First-principles data

| Formula | Space group | Case | Method | Remark | Result | measured |
|---|---|---|---|---|---|---|
| tetragonal AgLiClBr | P4/mmm, tetragonal | - | GGA-PBE | - | mean electronic relative permittivity 4.245 | - |
| Cd2HgS3 | Imm2 | -1.5% biaxial strain in the (001) plane | MACE-MPA-0+D3(BJ) (machine-learned potential) | - | lowest optical phonon at the zone centre (negative if imaginary) 27.53 cm⁻¹ | - |
| rhombohedral HfPbH6 | R-3m, rhombohedral | - | PET-OMat-S (machine-learned potential) | - | elastic constant C11 155.5 GPa; elastic constant C12 75.26 GPa; elastic constant C13 45.44 GPa; elastic constant C33 64.93 GPa; elastic constant C44 -20.94 GPa | - |
| rhombohedral CuGaO2 (copper gallium oxide) | R3m, rhombohedral | - | MACE-MPA-0 (machine-learned potential) | - | lowest optical phonon at the zone centre (negative if imaginary) 84.40 cm⁻¹ | - |
| cubic AlNiMnTa | F-43m, cubic | - | GGA-PBE | - | density of states within about 0.2 eV of the Fermi level 0.747 states/eV per atom; mean Fermi velocity 2.980 10⁵ m/s | - |
| α-Zr | P63/mmc | - | GGA-PBEsol | without LO-TO splitting | highest zone-center phonon frequency 159 cm-1 | - |
| orthorhombic Ni5Pt3CoFe3 | Pmm2, orthorhombic | biaxial ε_∥ = -1.5%, (001) plane | SevenNet-l3i5 (machine-learned potential) | - | volume 12.3 Å³/atom | - |
| Zr5C2N3 | R-3m | - | GGA-PBE | - | density of states within about 0.2 eV of the Fermi level 0.255 states/eV per atom | - |
| triclinic ZnCo2Mg2O5 | P1, triclinic | - | PBE+U | - | formation energy -2.06 eV/atom | - |
| fcc erbium | - | - | GGA-PBEsol | - | net magnetic moment 2.19 μB/atom | Er (phase not stated): saturation moment per atom = 9.1 μB (near 0 K) |
| orthorhombic Ga2In2P3Sb | Amm2, orthorhombic | - | LDA | - | volume 24.2 Å³/atom | - |
| hexagonal gallium phosphide | - | biaxial ε_∥ = -1.5%, (0001) plane | GFN1-xTB (tight binding) | - | energy relative to the unstrained cell 5.204 meV/atom; mean in-plane stress, positive in tension -2.526 GPa | - |